DFT results

| formula | space group | method | modulus of rigidity [GPa] | elastic modulus (E) [GPa] |
|---|---|---|---|---|
| NaIn(SeO4)2 | C2/m | r2SCAN+rVV10 | 26 | 65 |